DFT results

SrCrP₂O₇ in P2₁/c by r2SCAN+U -> single-crystal elastic constant C44 30.7 GPa, single-crystal elastic constant C55 45.0 GPa, single-crystal elastic constant C66 40.0 GPa, single-crystal elastic constant C15 -12.4 GPa, single-crystal elastic constant C25 -7.1 GPa, single-crystal elastic constant C35 -9.8 GPa
CsNp(SO₄)₂ in P2₁/c by r2SCAN -> single-crystal elastic constant C44 16.6 GPa, single-crystal elastic constant C55 22.4 GPa, single-crystal elastic constant C66 16.9 GPa, single-crystal elastic constant C15 5.4 GPa, single-crystal elastic constant C25 -0.4 GPa, single-crystal elastic constant C35 0.6 GPa
MgCo₆As₂P₂ in Amm2 by r2SCAN -> single-crystal elastic constant C44 108 GPa, single-crystal elastic constant C55 75.9 GPa, single-crystal elastic constant C66 85.9 GPa
Ba4Ag3Ga in Pmm2 by r2SCAN -> single-crystal elastic constant C44 12.9 GPa, single-crystal elastic constant C55 9.9 GPa, single-crystal elastic constant C66 10.0 GPa